At the r2SCAN level, a neutral O interstitial in ZnGa2SnN4 (I-4) (40-atom cell) shows a displacement d_max of the most displaced host atom of 0.562 Å.
According to TPSS, Nb substituting for Zr in PdZrSi (Pnma) (site fraction 1/8) has a calculated E_LUMO − E_HOMO of 0.000 eV.
According to SevenNet-0 (machine-learned potential), Ni₂PtMo (I4̄m2) (remark: doubtful: it relaxed to a cell whose proportions differ from the given one's by over 8%) has a G_Hill of 40.92 GPa, a Hill-averaged Young's modulus of 115.3 GPa, a C11 of 235.8 GPa, a C12 of 191.2 GPa, a C13 of 200.7 GPa and a C33 of 258.2 GPa.
At the r2SCAN+D3(BJ) level, SnLa₂Ge₂ (P4/mbm) shows an electronic DOS in a window of about ±0.4 eV centered on the Fermi energy of 0.428 states/eV per atom.
According to optPBE-vdW, MgAg3Zn3 (P63/m) has an electronic DOS in a window of about ±0.4 eV centered on the Fermi energy of 0.268 states/eV per atom.
According to HSE12, F substituting for C (site 3 of 3) in Cr₃Ta₄C₇ (R3) (doped with 7.14% fluorine) has an electronic DOS in a window of about ±0.4 eV centered on the Fermi energy of 0.151 states/eV per atom, a spin polarization near the Fermi level of -21.24 %, a net spin magnetic moment per cell of 14.86 Bohr magnetons and a maximum local spin moment of 2.627 Bohr magnetons.
At the MS2 level, Ga substituting for In in tetragonal AIS (site fraction 1/10) (remark: doubtful: it includes the strain energy of another functional's geometry) shows an energy of substitution of -0.3 eV.
According to TASK, Ti substituting for Hf (next to 2 S and 4 Se) in a sheet of ordered Hf₀.₄Zr₀.₆S₁.₄Se₀.₆ (site fraction 1/4) has a conduction band minimum below the vacuum level of 5.1 eV.